- tetragonal In5AuSe4S4 (No. 111): r²SCAN+rVV10 formation energy from the elements -0.60 eV atom⁻¹
- triclinic Ga2GeO5 (No. 2): r²SCAN+rVV10 formation energy from the elements -2.04 eV atom⁻¹
- Sr5Si2Bi (I4/mcm): r²SCAN+rVV10 formation energy from the elements -0.73 eV atom⁻¹
- tetragonal Sc2AsSe (No. 141): r2SCAN formation energy from the elements -1.76 eV atom⁻¹